Compound, System, Theory, Remark, Result
gaseous Fe(CO)(NO), name: carbonyl(nitrosyl)iron, ωB97M-V//ωB97X-D3(BJ), not checked against measurements; spin-contaminated, vertical ionization energy 7.54 eV; vertical electron affinity 0.94 eV; adiabatic electron affinity 1.23 eV; anion vertical detachment energy 1.77 eV
Pca2_1 ZrO₂ (111) slab in vacuum (10 cation layers), "c as the polar axis, uptake of 4 H₂O per surface plus transfer of 1 H⁺ from the positive to the negative surface, cell area 46 Å²", r2SCAN+rVV10, not checked against measurements, change from the bulk in the spacing between cation layers 7 and 8 (counted from the polarization's positive face) 0.0 %; change from the bulk in the spacing between cation layers 8 and 9 (counted from the polarization's positive face) -0.1 %; change from the bulk in the spacing between cation layers 9 and 10 (counted from the polarization's positive face) -0.3 %